- Nb substituting for Zr at the 180° domain wall on (010) in ferroelectric orthorhombic (Pca2_1) ZrO2, Pbca-type wall (tetragonal X2⁻ mode changes sign, polar layers in register), net charge +1, defect at fractional position (0, 0, 0) of the nonpolar parent, wall area 54 Å² per defect, wall migration by the shift-across path (O crosses the cation plane): HSE06 on r²SCAN+rVV10 geometries (remark: not checked against measurements) barrier to domain-wall motion in the defect-free reference, same wall area 0.768 eV
- Si(100)-(2×1) passivated with one Cl per dimer atom, in which 1.7 Cl/nm² have been swapped for F, reaction Cl(surface) + 1/2 F2(g) → F(surface) + 1/2 Cl2(g), A = 1.18 nm² per surface cell: HSE06//r²SCAN+rVV10 (remark: r2SCAN+rVV10 missed its lab check on metals) mean ΔE_rxn from zero up to this coverage -2.13 eV
- amorphous InGaZnO4 of low density (4.75 g/cm³), Ga atom (bonded to 4 O; 3.72 Å from the defect) at interstitial H (charge -1; as a hydroxyl; nearest metals In at 2.7 Å, In at 2.8 Å, In at 2.8 Å, Ga at 2.8 Å and Ga at 2.9 Å): LAK on r²SCAN geometries (remark: such values missed their lab check; a learned potential made the glass; it may ionize in a larger cell; metals trap two of the electrons, and in HSE06 such forms are almost never as stable as charge +1; includes a lasting rearrangement of the glass) ⁷¹Ga quadrupolar coupling constant C_Q 15.8 MHz
- Ru(0001) (clean surface), ordered monolayer of the thiol C8H18S (R-SH → RS* + ½ H2, R = octyl), grafting density 3.97 molecules/nm², 1 per simulation cell: BEEF-vdW on rev-vdW-DF2 geometries (remark: this kind of calculation missed its lab check; such changes were mostly too negative) coating-induced work function change -1.96 eV
- boron carbide (B4C) (Cm), Al_i: r²SCAN with HSE06 band edges (remark: a lower state may be missing; the host's gap may be too narrow) charge-state transition level (+/-) referenced to the VBM 2.64 eV, charge-state transition level (+/-) under the CBM 1.16 eV, charge-state transition level (-/2-) referenced to the VBM 3.31 eV, charge-state transition level (-/2-) under the CBM 0.48 eV
- gaseous TeH(iPr)⁺, doublet, cation of: hydrido(isopropyl)tellurium: ωB97X-D3(BJ) r(Te-H) (center to ligand) 1.655 angstrom, r(Te-C) (center to ligand) 2.145 angstrom, C–Te–H interatomic angle 93 degrees
- model native oxide of Mo: a-MoO3, 4.1 OH nm⁻², reaction O-[C6H11]* + MoCl5 → O-MoCl4* + [C6H11]Cl at a full inhibitor layer of 3-hexyne (bound by hexyne + H* → C6H11*; 2.7 per nm²), less one molecule per cell,, in-plane cell area 1.46 nm², pressure of the gas 10 Pa: transition-state theory on r²SCAN+rVV10 (remark: not checked against measurements; a structure isn't fully relaxed; from a constrained structure, not a true saddle; one patch of a glass that a learned potential made; with estimated vibrations) log10(r_net / s⁻¹) per site at 250 °C, competing reactions neglected -14.2, log10(r_net / s⁻¹) per site at 400 °C, competing reactions neglected -11.4, log10(r_net / s⁻¹) per site at 550 °C, competing reactions neglected -9.6
- aqueous-phase reaction Si(SiH3)(SnH3)(OH)-SiH3 + HF2⁻ (Si–Si cleavage, SiGeSn cluster model), extra explicit waters: 3, etchant: 1 M, mechanism: associative: B3LYP-D4/C-PCM (remark: this method missed its lab check; B3LYP-D4 and ωB97M-V disagree, so the saddle may be misplaced) Gibbs free energy increase at 25 °C between the two points that define the ωB97M-V barrier 119.0 kJ mol⁻¹
- the C54 TiSi2(001) / 11.9 C atoms per nm² / C54 TiSi2(001) junction, listed from the bottom up, close-packed rows parallel, with a the shortest axis and c the longest: r²SCAN + Landauer transport (remark: this method missed its lab check on sharp joins of pure metals; an idealized interface; a lower structure may exist) specific resistance 2.49 fΩ m², 1 − T̄ (T̄ = mean electron transmission probability) 57.3 %, ballistic Landauer conductance per unit area 0.2300 ×10¹⁵ S/m²
- layered hexagonal (held flat) Al0.75Sc0.25N with Zr on 6.25% of the cation sites and compensating vacancies on 2.08% of the cation sites, stress-free, one quasi-random Al32Sc12Zr3N48 cell: r²SCAN+rVV10 volume per cation site 21.88 Å^3, c/a 1.256
- cubic silicon diphosphide: rev-vdW-DF2 (remark: not checked against measurements) E_form (from solid Si and black phosphorus) -0.15 eV/atom
- layered hexagonal phase of Ga0.75Sc0.25N with an aluminum cation fraction of 16.7%, constrained to stay flat, fully relaxed, single Ga28Sc12Al8N48 SQS: r²SCAN+rVV10 (remark: not checked against measurements) relative energy with respect to the wurtzite phase 237.1 meV per formula unit
- amorphous In-Zn mixed oxide with a molar In-to-Zn ratio of 1:1, H atom (of a hydroxyl; nearest O at 0.972 and 2.95 Å; its O has Zn at 2.17 Å (which has 5 O), In at 2.28 Å (6 O), In at 2.30 Å (6 O)) at interstitial H (charge -1; as a hydroxyl; nearest metals In at 2.3 Å, In at 2.7 Å, Zn at 2.8 Å, In at 2.8 Å and Zn at 3.0 Å): r2SCAN (remark: such values missed their lab check, which had only other elements; a learned potential made the glass; it may ionize in a larger cell; metals trap two of the electrons, and in HSE06 such forms are almost never as stable as charge +1; includes a lasting rearrangement of the glass) ²H quadrupole coupling C_Q (eQV_zz/h) 0.292 MHz, EFG asymmetry parameter η 0.03
- Mo(110), with half a layer of O in threefold hollows (2×1), surface Mo atom (bonded to O and 10 Mo, and to O of the adsorbate; 1.1 Å below the adsorbate-free surface's top heavy atom) beside reacted HCOOH (split into CHO2 (on Mo) and H (on O)), coverage 0.89 per nm²: RPBE ΔSCF on r²SCAN+rVV10 geometries (remark: other products may be lower) Mo 3d5/2 binding energy (referenced to the Fermi level, calibrated to one measured line) 228.23 eV, ΔEB(Mo 3d5/2) relative to the substrate line 0.34 eV
- SiO2 on Si(001) (model 2), Si atom (bonded to 1 F at 1.58 Å and 3 O at 1.60 to 1.62 Å; bonded to the added F; 2.5 Å into the amorphous SiO2 from the interface) at an O vacancy with added 2 F (charge 0; 0.4 Å into the amorphous SiO2 from the interface) in a stack: PBEsol ΔSCF on HSE06 geometries (remark: atoms' shifts narrowly missed their lab check; one small model of the interface; the frozen core made Si's shifts 12% too large in test molecules) Si 2p BE shift vs. the same atom without the defect 0.41 eV, initial-state contribution to the Si 2p core-level shift relative to the same atom without the defect 0.10 eV, Si 2p chemical shift due to final-state effects, relative to the same atom in the defect-free system 0.31 eV
- hydrogenated amorphous silicon nitride (SiN:H) with 20% H (modelled as Si44N62H26), reaction Si-H + HBr → Si-Br + H2 of one molecule with one Si-H bond, at one 1.48 Å bond picked for a low transition state, with the attacked Si bonded to H at 1.48, N at 1.72, N at 1.73 and N at 1.75 Å, and the leaving H to 1 Si, at the transition state: r²SCAN+rVV10 (remark: the glass is a bond-switching model) net charge on the attacked Si by Bader partitioning 2.94 e, AIM charge on the departing hydrogen atom -0.03 e, AIM charge on the bromine atom from the reactant molecule -0.70 e, atoms-in-molecules (AIM) net charge of the transferred hydrogen 0.00 e
- gaseous Co(EtCp)⁺, quartet, cation of: (ethylcyclopentadienyl)cobalt: B2GP-PLYP-D3(BJ)//ωB97X-D3(BJ) (remark: the doublet is spin-contaminated, so the true gap may differ much) Eel(doublet) − Eel(quartet) 0.27 eV
- monoclinic gallium oxide, Mn_Ga, charge 0, spin 2, on the Ga site with 6 O at a mean 2.00 Å, about C1 symmetry, nucleus: Ga with 4 O at 1.81 to 1.87 Å, 3.35 Å from the atom with the most spin: r²SCAN on HSE06 geometries ⁶⁹Ga quadrupolar coupling constant CQ -16.7 MHz, N↑ − N↓ in the atom's Voronoi cell 0.006 electrons
- a-SiO2 slab with 4.1 surface OH per nm², reaction O-H* + Hf(NMe2)4 → O-Hf(NMe2)3* + HNMe2 (Hf(NMe2)4 = tetrakis(dimethylamido)hafnium) at a full inhibitor layer of 1,3-diisopropylimidazol-2-ylidene (bound by IiPr + H* → C9H17N2*; 0.7 per nm²), in-plane cell area 1.45 nm², pressure of the gas 10 Pa: transition-state theory on HSE06-D3(BJ)//r²SCAN+rVV10 (remark: not checked against measurements; from a constrained structure, not a true saddle; one patch of a glass that a learned potential made; the slab has a lower form; with estimated vibrations) Arrhenius activation energy at 250 °C, relative to the adsorbed state 0.22 eV, common logarithm of the forward reaction rate coefficient (per second, from the adsorbed state) at 250 °C 10.9, log10 of the reverse rate constant in s⁻¹ at 250 °C 2.6, log10 of the fraction of impinging molecules that react at 250 °C 0.0
- HfO2 in the tetragonal P42/nmc structure with La replacing 6.25% of the cations, charge-balanced by vacancies on 1.56% of the O sites, film constrained in plane to the (111) net of the polar phase, biaxially strained by -1%, own lowest-energy orientation, alloy modeled by one Hf30La2O63 SQS: r²SCAN+rVV10 (remark: not checked against measurements; the tetragonal cell is distorted, and is tetragonal only on average) smallest of the three pseudocubic lattice parameters 5.100 angstrom, intermediate pseudocubic lattice parameter 5.111 angstrom, length of the longest pseudocubic cell edge 5.149 angstrom
- gas-phase dissociation Zr(OMe)3(SMe) → Zr(OMe)2(SMe) + OCH3: B2GP-PLYP-D3(BJ)//ωB97X-D3(BJ) (remark: not checked against measurements) dissociation energy at 0 K 5.01 eV
- breaking of the Si-O bond in a cluster model of SiO2, Si(OH)3-OSi(OH)3, on reaction with F⁻ in the aqueous phase, 1 further explicit water, etchant at 1 mol/L, associative path: ωB97M-V/SMD//B3LYP-D4 (remark: this method missed its lab check; with so few waters the separated reactants lie too high, so the etchant seems too reactive) ΔG‡(25 °C, largest rise from reactants or any earlier minimum) 47.4 kJ mol⁻¹, log₁₀(k_TST/s⁻¹) per bond (25 °C, [etchant] = 1 M) 4.5
- CH2NCH2 adsorbed on Si-terminated PtSi(011) (axes b < a < c): rev-vdW-DF2 sum of net atomic Bader charges over the adsorbate -0.79 e, Δφ on adsorption at 1.58 nm² per adsorbate -0.83 eV, maximum harmonic vibrational wavenumber of the adsorbate 3136 1/cm
- amorphous Ga-Zn mixed oxide with a molar Ga-to-Zn ratio of 5:1, Zn atom (bonded to 4 O at 1.93 to 2.32 Å), pristine structure from quench run 1: r2SCAN (remark: such values missed their lab check; a learned potential made the glass) ⁶⁷Zn C_Q 28.8 MHz, EFG asymmetry parameter η 0.27